Calculations on an O atom (neighbours Ga at 1.82 Å (which has 4 O), In at 2.10 Å (4 O), In at 2.23 Å (5 O); 3.16 Å from the defect) at an O vacancy (charge +2; the missing O was bonded to 1 In and 2 Zn; nearest metals In at 2.3 Å, Zn at 2.5 Å, Zn at 2.8 Å, Ga at 3.2 Å and Ga at 3.4 Å) in low-density non-crystalline InGaZnO4 (mass density 4.75 g/cm³) with r2SCAN meta-GGA (remark: such values missed their lab check; a learned potential made the glass) yield a C_Q (e²qQ/h) of ¹⁷O of 4.41 MHz and an asymmetry parameter of the nuclear quadrupole interaction of 0.29.